Task: estimate the r2SCAN meta-GGA result for Be2RaN2 [I4/mcm, #140].
Answer: hole effective mass m_h* in the (001) plane 1.4 m_e

Task: estimate the r2SCAN meta-GGA result for Ca2CuN2 [I4/mmm].
Answer: ratio of absorption cross-section to particle volume for a small sphere suspended in water at wavelengths of 400 to 700 nm 7.5 μm²/μm³ and ratio of absorption cross-section to particle volume for a small sphere suspended in water at wavelengths of 700 to 1350 nm 11 μm²/μm³

Task: estimate the r²SCAN+rVV10 result for PbTl2GeCl6 [C2/m, #12].
Answer: per-atom electron population of the occupied Tl(6s) states 2.0, mean energy of the filled thallium 6s states measured from the valence band edge -4.55 eV, per-atom electron population of the occupied Tl(6p) states 0.7, per-atom electron population of the occupied Pb(6s) states 1.9, mean energy of the filled lead 6s states measured from the valence band edge -7.22 eV and per-atom electron population of the occupied Pb(6p) states 1.3

Q: What does r²SCAN shifted to the HSE06 gap give for Ag5Zn2F12 [C2/m]?
A: The theoretical onset energy in excess of the band gap E_g is 0.01 eV, the direct absorption edge (α = 10 μm⁻¹) is 1.66 eV, the direct absorption coefficient at 589 nm is 25 per μm and the theoretical maximum power conversion efficiency of a 0.5 μm thick solar cell from direct absorption is 31.4 %.

Q: What does r2SCAN meta-GGA give for SnPbBrCl3 [Cmcm, #63]?
A: The E_g (r2SCAN, no SOC) is 2.54 eV.

Task: estimate the r2SCAN meta-GGA result for K5Nb(CN)8 [I-4].
Answer: electron effective mass in the ab plane 10 m_e and electron effective mass along [001] 1.3 m_e

Q: What does r2SCAN meta-GGA give for TaTi [P21/m, #11]?
A: The D(E_F) with spin-orbit interaction is 1.12 per eV per atom and the cohesion energy calculated with SO coupling is 6.03 eV atom⁻¹.

Q: What does r²SCAN+rVV10 give for CsFeScSe3 [Cmcm]?
A: The maximum sphere-projected spin moment is 3.24 μB.

Task: estimate the r2SCAN meta-GGA result for ErNaP2S6 [P-1, #2].
Answer: EFG V_zz (Na) 0.69 ×10²¹ V/m², EFG asymmetry parameter η at the Na site 0.71, modulus of the sodium nuclear quadrupole coupling e²Qq/h 1.73 MHz and highest ν_NQR(Na) 0.935 MHz

Task: estimate the r2SCAN meta-GGA result for InNbTa4 [C2/m, #12].
Answer: unscreened intraband plasma energy 3.53 eV, minimum unscreened plasma energy over polarizations 2.91 eV, lowest plasmon frequency 20.28 eV, solar energy absorption of an opaque layer 40 %, visible transmittance T_vis at a film thickness of 10 nm 19 % and width of the energy range where the principal components of Re ε differ in sign 0.00 eV

Task: estimate the r2SCAN meta-GGA result for Ti3CN2 [Immm].
Answer: interband imaginary permittivity ε″ at 3 eV 7.6 and interband imaginary permittivity ε″ at 5 eV 10

Task: estimate the r²SCAN+rVV10 result for Rb3MgPa3S8 [R-3m].
Answer: ΔE_f -1.74 eV atom⁻¹

Q: What does r2SCAN meta-GGA give for Fe8Mn4Y [I4/mmm, #139]?
A: The EFG V_zz (Y) is 4.59 ×10²¹ V/m², the EFG asymmetry parameter η at the Y site is 0.00, the EFG V_zz (Mn) is 4.71 ×10²¹ V/m², the EFG asymmetry parameter η at the Mn site is 0.20, the modulus of the manganese nuclear quadrupole coupling e²Qq/h is 37.6 MHz and the highest ν_NQR(Mn) is 11.2 MHz.

Task: estimate the r2SCAN meta-GGA result for LaNi2Zn [Pmmn].
Answer: La 5d projected DOS at the Fermi level (states/eV per La atom) 0.58, La 4f projected DOS at the Fermi level (states/eV per La atom) 0.055, Ni 3d projected DOS at the Fermi level (states/eV per Ni atom) 0.36 and Zn 3d projected DOS at the Fermi level (states/eV per Zn atom) 0.014

Q: What does r2SCAN meta-GGA give for Sn2IrLa [Cmcm, #63]?
A: The ΔE_f is -0.77 eV atom⁻¹.

Q: What does r²SCAN+rVV10 give for C12H11ClO [Cc]?
A: The elastic tensor component C46 is 1.8 GPa.

Task: estimate the r²SCAN+rVV10 shifted to the HSE06 gap result for BiZnSr2As [P21/m, #11].
Answer: n(0) 3.32, clamped-ion dielectric permittivity ε(∞) 11.0, index of refraction at 589 nm 3.99, optical anisotropy Δn in the long-wavelength limit 0.827, birefringence value (Δn) at λ = 589 nm 0.403 and direct absorption edge (α = 1 μm⁻¹) 0.77 eV

Q: What does r2SCAN meta-GGA give for In3IrMg2 [P63/mmc, #194]?
A: The modulus of the indium nuclear quadrupole coupling e²Qq/h is 248 MHz and the highest ν_NQR(In) is 38.8 MHz.

Q: What does r²SCAN+rVV10 shifted to the HSE06 gap give for TaClF8 [Pcca, #54]?
A: The n_a(589 nm) is 1.62, the refractive index along the b axis at 589 nm is 1.54 and the n_c(589 nm) is 1.63.

Q: What does r2SCAN meta-GGA give for Cu3PtSr2Ge4 [P-4m2, #115]?
A: The theoretical bandgap energy is 0.00 eV.

Task: estimate the r2SCAN meta-GGA result for TcSr3N3 [R-3, #148].
Answer: Sr 4d projected DOS at the Fermi level (states/eV per Sr atom) 0.15, Tc 4d projected DOS at the Fermi level (states/eV per Tc atom) 0.28 and N 2p projected DOS at the Fermi level (states/eV per N atom) 0.054

Q: What does r²SCAN+rVV10 give for C12H36Cl3CrO6S6 [R-3, #148]?
A: The magnetization M is 0.05 μB/atom.

Task: estimate the HSE06 hybrid DFT result for Zn2Mg2CsP3 [Pmmm, #47].
Answer: theoretical minimum direct band gap 1.81 eV and theoretical energy gap including spin-orbit interaction 1.79 eV

Task: estimate the r2SCAN meta-GGA result for HoGaO3 [Pnma].
Answer: effective electron mass in the a direction 0.40 m_e, electron effective mass along [001] 0.46 m_e and electron effective mass along [010] 0.49 m_e

Task: estimate the r2SCAN meta-GGA result for TmPtGa [Pnma].
Answer: average QTAIM atomic volume of Tm 14.8 Å3, average QTAIM atomic volume of Pt 26.0 Å3 and average QTAIM atomic volume of Ga 15.4 Å3

Task: estimate the r2SCAN meta-GGA result for Zn3Ag3Mg2 [Pmmm, #47].
Answer: worst-axis ρ_0λ 10.8 ×10⁻¹⁶ Ω m²

Q: What does r2SCAN meta-GGA give for copper sulfate (CuSO4) [P-42c, #112]?
A: The shortest S–O bond length is 1.49 Å and the shortest Cu–O bond length is 1.96 Å.

Task: estimate the r²SCAN+U result for CeAgNa2Br6 [C2, #5].
Answer: magnetization M 0.10 μB/atom

Task: estimate the r2SCAN meta-GGA result for AgNa2KO2 [Pnnm, #58].
Answer: shortest Ag–O bond length 2.02 Å, shortest Na–O bond length 2.25 Å and shortest K–O bond length 2.80 Å

Task: estimate the r2SCAN meta-GGA result for Pt2Ru3Y8 [Cmmm, #65].
Answer: interband imaginary permittivity ε″ at 3 eV 8.7 and interband imaginary permittivity ε″ at 5 eV 8.5

Task: estimate the r2SCAN meta-GGA result for InMgCsF6 [Imma, #74].
Answer: atomic volume 16.8 Å³/atom

Q: What does r2SCAN meta-GGA give for Au2Ca2Ba [Cmc21, #36]?
A: The ratio of absorption cross-section to particle volume for a small sphere suspended in water at wavelengths of 400 to 700 nm is 55 μm²/μm³ and the ratio of absorption cross-section to particle volume for a small sphere suspended in water at wavelengths of 700 to 1350 nm is 5.7 μm²/μm³.